Simulation summary

crystal; space group; system; method; remark; result; expt.
Hf3Zr2WSi6C12; P31m; -; GGA-PBEsol; -; heat of formation -0.02 eV atom⁻¹; -
(010) Ga5AlP4As2 surface; Cm; thickness t = 5.8 Å; GGA-PBEsol; -; electron affinity 5.11 eV; -
ZrSnSe4; Imm2; nanosheet, 1-layer slab; DFT-LDA; doubtful; IP 5.57 eV; -
scheelite-type YVO4; -; neutral missing O atom (Va(O)), periodic cell with 24 atoms; r²SCAN; doubtful: differences from other cells or methods may come from unequal k-meshes, smearings or other settings; maximum atom-resolved spin moment 1.223 Bohr magnetons; -
Pt3Ge2; Cmcm; Zr replacing Pt (Zr(Pt)) (10-fold site), 1/18 substitution; GGA-PBEsol; -; mean density of states in a window of roughly ±0.4 eV centred on E_F 0.384 states/eV per atom; -
anatase TiO2; I41/amd; As substituting for O, 1 in 20; r²SCAN; doubtful; calculated maximum gap around the Fermi energy 0.880 eV; undoped TiO2 (anatase, I41/amd): band gap 3.2 eV
NpSe3; P2_1/m; -; HSE06+D3(BJ); doubtful; calculated bandgap 0.88 eV; -
Ti8N3O; C2/m; neutral N self-interstitial (N(i)), relative to the pure elements, supercell of 36 atoms; PET-OMat-S (machine-learned potential); -; formation energy E_f -3.13 eV; -
Hf2V3Rh; R-3m; neutral Hf-on-V antisite, 24-atom cell; r2SCAN-L; -; mean density of states in a window of roughly ±0.4 eV centred on E_F 0.925 states/eV per atom; -
(0001) Li2ZnSi surface; P6_3/mmc; thickness t = 4.1 Å; r2SCAN+D3(BJ); -; electron affinity 1.68 eV; -
CrIr; Pmma; -; GGA-PBEsol; -; mean density of states in a window of roughly ±0.2 eV centred on E_F 0.842 states/eV per atom; -
Fe4Pt3Ni9; Cmmm; neutral missing Pt atom (V(Pt)) (site 1 of 2), periodic cell with 32 atoms; r²SCAN; -; "average outward displacement of the defect's nearest neighbors -0.074 angstrom; displacement d_max of the most displaced host atom 0.172 angstrom"; -